With transition-state theory on r2SCAN+rVV10, we obtain for bis(acetylacetonato)dioxomolybdenum adsorbed on a full inhibitor layer of acetic acid (bound by AcOH → C2H3O2* + ½ H2; 7.4 per nm²), less one molecule per cell, on clean W(110) (in-plane cell area 1.48 nm², pressure of the gas 10 Pa) (remark: not checked against measurements; with estimated vibrations) a log10 of the fractional coverage of physisorbed or chemisorbed intact molecules in equilibrium with the gas at 250 °C, not counting reactions of -8.0.
Calculations on the reaction MoCl5 → MoCl4* + Cl* at a full inhibitor layer of 2,2,6,6-tetramethyl-3,5-heptanedione (enol) (bound by Hthd → C11H19O2* + ½ H2; 1.7 per nm²), less one molecule per cell, on TiN(100) (clean surface) (in-plane cell area 1.78 nm², pressure of the gas 10 Pa) with transition-state theory on optB88-vdW//r2SCAN+rVV10 (remark: not checked against measurements; its electronic state is in doubt; with estimated vibrations) yield an Arrhenius activation energy E$_{a}$ with the adsorbed state as initial state, T = 400 °C of 0.85 eV, a log10[k(400 °C)/s⁻¹] for the adsorbed precursor state reacting of 6.8, a log k$_{b}$ (base 10, backward reaction, s⁻¹) at 400 °C of 6.9 and a log₁₀ of the forward reaction rate per surface site (s⁻¹) at 400 °C, back reaction ignored of 4.1.
With r2SCAN+rVV10, we obtain for the reaction C4H3S* + H2 → thiophene + H* at a full inhibitor layer of thiophene (bound by thiophene → C4H3S* + ½ H2; 4.7 per nm²) on clean Cu(111) (slab cell with a surface area of 1.48 nm²) a zero-point correction to the activation energy measured from the separated reactants of 0.04 eV.
With transition-state theory on optB88-vdW//r2SCAN+rVV10, we obtain for (cyclopentadienyl)tris(dimethylamido)hafnium adsorbed on low-cristobalite SiO$_{2}$(101) carrying 4.9 surface-bound NH$_{2}$ species per nm² (in-plane cell area 1.63 nm², pressure of the gas 10 Pa) (remark: not checked against measurements; the slab has a lower form; the surface is metastable, as it has a lower form) a log10 of the fractional coverage of physisorbed or chemisorbed intact molecules in equilibrium with the gas at 250 °C, not counting reactions of -5.5.
Calculations on the reaction HfCp(NMe2)3 → Hf(C5H5)(NMe2)2* + NMe2* (HfCp(NMe2)3 = (cyclopentadienyl)tris(dimethylamido)hafnium) on hydroxylated monoclinic HfO$_{2}$(-111) slab with a terminal OH density of 2.3 nm⁻² and a bridging OH density of 2.3 nm⁻² (in-plane cell area 1.31 nm², pressure of the gas 10 Pa) with transition-state theory on ωB97M-V//r2SCAN+rVV10 (remark: r2SCAN+rVV10 missed its lab check on sticking probabilities; with estimated vibrations) yield a log10[k(250 °C)/s⁻¹] for the adsorbed precursor state reacting of 8.5.
With transition-state theory on optB88-vdW//r2SCAN+rVV10, we obtain for the reaction Ru(tmm)(CO)3 → C7H5O3Ru* + H* (by C-H scission; Ru(tmm)(CO)3 = tricarbonyl(trimethylenemethane)ruthenium) at a full inhibitor layer of phenol (bound by phenol → C6H5O* + ½ H2; 2.5 per nm²) on clean Ru(0001) (in-plane cell area 1.57 nm², pressure of the gas 10 Pa) (remark: not checked against measurements; with estimated vibrations) a log10[k(250 °C)/s⁻¹] for the adsorbed precursor state reacting of -10.2.